Calculated properties

thallium arsenic selenide (space group R3m, #160), neutral Va$_{\mathrm{Se}}$ center, 28-atom cell; HSE06@PBE; theoretical widest band gap in the vicinity of the Fermi level 0.566 eV; theoretical energy of the lowest unoccupied state relative to the highest occupied state 0.518 eV; vs measured: undoped Tl3AsSe3 (R3m): band gap = 1.3 eV
(110)-oriented Ni2 Sc1 Zr1 surface (space group Fm$\bar{3}$m, #225), 6.7 Å film; optB86b-vdW; workfunction 3.70 eV
D022 NbAl3 (space group I4/mmm); r2SCAN+rVV10; DOS near E$_F$ (about ±0.4 eV) 0.162 states/eV per atom
MgZr3Sc3Sn (space group Pm); HISS; V/N 23.0 Å³ per atom
Pt3 Se5 Te5 V2 (space group Cm, #8), isolated sheet, 1 layer; rVV10; energy of cleavage 0.51 J/m^2
(110)-oriented Al1 Cu1 Pd1 Zn1 surface (space group F$\bar{4}$3m, #216), 4.2 Å film; r2SCAN+SOC; specific surface energy 1.35 J/m^2
(010)-oriented ordered Mg$_{0.5}$Zn$_{0.5}$S surface (space group Pmc2$_1$, #26), 20.3 Å film; r²SCAN; E$_{vac}$ − E$_{CBM}$ 3.07 eV
ordered OsAl$_{0.5}$In$_{0.5}$O$_4$ (space group P$\bar{1}$, #2); SCAN (remark: doubtful: it includes the strain energy of another functional's geometry); energy relative to the composition-weighted average of OsAlO$_4$ and OsInO$_4$ in their P21/c forms 15.96 meV atom⁻¹
Ag1 Au1 Li1 O4 P1 (space group I$\bar{4}$, #82); r2SCAN+D4 (remark: doubtful: the cell and its end members may not have kept one structure); energy relative to the composition-weighted average of Ag$_2$LiPO$_4$ and Au$_2$LiPO$_4$ in their I$\bar{4}$ forms 2.164 meV atom⁻¹
Ge3 Ti2 Zn1, (110) thin film, about 8 Å thick (on the ordered crystal's own axes), with Zr for the outermost Ti; HSE06; theoretical band gap 0.00 eV
Al7 Rh1 Ru6 (space group P4/mmm, #123), Ni$_{\mathrm{Ru}}$ center (site 3 of 3), 8.33% Ni; PBEsol; DOS near E$_F$ (about ±0.4 eV) 0.613 states/eV per atom
Cu1 Eu1 Ga3 (space group I4mm, #107); HSE06 (remark: not the ground state); net magnetization 1.41 Bohr magnetons per atom
La6SnBi (space group P4/mmm), Mg substituting for Sn, 1 in 4; HSE06; DOS near E$_F$ (about ±0.4 eV) 1.029 states/eV per atom
Ca1 Ge1 P1 Rh2 (space group I4mm, #107); SevenNet-0 (machine-learned potential) (remark: without LO-TO splitting); highest Γ-point phonon frequency 287 cm^-1
PdSn (space group Pnma), (110) surface, 9.9 Å film; r²SCAN; average nearest-neighbour interatomic distance 2.638 Å; distance between the top and bottom atomic planes of the slab 9.160 Å; minimum interatomic distance 2.581 Å
S1 Sb2 Se1 Te1 (space group Cm, #8), isolated sheet, 1 layer; SCAN+rVV10 (remark: doubtful); VBM depth below vacuum 5.59 eV
Mg1 Ni1 Si1 (space group I4/mmm, #139), Al$_{\mathrm{Si}}$ center, 1 in 10; r²SCAN; substitutional energy 0.57 eV
As1 Cu3 S4 (space group P$\bar{4}$3m, #215), vanadium at the arsenic position, 1 in 4; r²SCAN (remark: doubtful: the average over energy may be far from the value at the Fermi level itself, and can even change the other way); DOS near E$_F$ (about ±0.4 eV) 0.346 states/eV per atom
Pd1 Pt14 W1 (space group P4/mmm, #123), neutral Va$_{\mathrm{Pt}}$ center (site 1 of 5), 32-atom cell, from the pure elements; r²SCAN; defect formation energy 0.74 eV
Hf5 Si3 (space group P6$_3$/mcm, #193), vanadium at the silicon position, 1 in 12; PBEsol; DOS near E$_F$ (about ±0.4 eV) 0.591 states/eV per atom
Mg8Rh2Au (space group P-1), neutral N interstitial, 33-atom cell; HSE06; DOS near E$_F$ (about ±0.4 eV) 0.273 states/eV per atom
In3GaTeSe3 (space group Pmn21), neutral Se-on-Ga antisite, 32-atom cell; OFR2; total magnetic moment per cell 1 μB; maximum local spin moment 0.330 μB
Pb7Se6Te (space group C2/m), (100) surface, 13.6 Å film; LDA (remark: doubtful: it includes the strain energy of another functional's geometry); specific surface energy 0.46 J/m^2
Sc6O4N (space group C2); SevenNet-l3i5 (machine-learned potential); arithmetic mean of the Voigt and Reuss shear moduli 72.68 GPa; Young's modulus (Voigt–Reuss–Hill average) 188.8 GPa; maximum zone-centre vibrational frequency of the computational cell 522.9 cm^-1; energy relative to the composition-weighted average of Sc$_6$N$_5$ and Sc$_6$O$_5$ in their C2/m forms -31.94 meV atom⁻¹; Poisson's ratio (Hill) 0.299; isotropic aggregate V$_P$ 7.756 km s⁻¹
Ta17CuN18 (space group R3m); MS1; DOS near E$_F$ (about ±0.4 eV) 0.193 states/eV per atom
AlOCl (space group Pca21); r2SCAN+D3(BJ); hole effective mass (harmonic mean over directions) 1.616 m_0
perovskite potassium vanadium trifluoride, Ba$_{\mathrm{K}}$ center, 1 in 8; PBEsol+U (remark: not the ground state; doubtful: the moment doesn't fit the electron count, so bands are partly filled on this k-mesh); total magnetic moment per cell 24.48 μB; maximum local spin moment 2.750 μB
(111)-oriented O1 Sc6 Sn2 surface (space group Fm$\bar{3}$m, #225), 5.1 Å film; HSE06; DOS near E$_F$ (about ±0.2 eV) 0.554 states/eV per atom
ordered Hf$_{0.75}$Zr$_{0.25}$TiMnRu (space group P$\bar{4}$3m, #215); MACE-MPA-0 (machine-learned potential); V/N 15.4 Å³ per atom
CoNi2 (space group P-3m1), (0001) surface, 18.0 Å film; PET-OMat-S (machine-learned potential); specific surface energy 1.89 J/m^2
Ga4 Mn1 Ti1 (space group P4/mmm, #123); HISS; DOS near E$_F$ (about ±0.4 eV) 0.202 states/eV per atom
(10$\bar{1}$0)-oriented Al1 Fe3 Sc2 surface (space group P6$_3$/mmc, #194), 4.3 Å film; PBEsol+SOC; net magnetization 0.85 Bohr magnetons per atom